Computed values

| Compound | Symmetry | Case | Method | Remark | Result |
|---|---|---|---|---|---|
| Bi7La3 | #65 | - | r2SCAN+SOC | doubtful: it includes the strain energy of another functional's geometry | E_form -0.7 eV atom⁻¹ |
| C4NbTa4Ti3 | #156 | neutral Ti-on-Ta antisite defect (TiTa) (site 3 of 4), vs. pure elements, 48 atoms/cell | DFT (PBEsol) | - | E_form -0.1 eV |